Computed values

compound	symmetry	case	functional	result
RuFeS4	No. 10	-	DFT (LDA)	E_f -0.84 eV per atom
HfNbS4	-	sheet, in-plane εxx = εyy = -2%	DFT (PBEsol)	vacuum work function 5.39 eV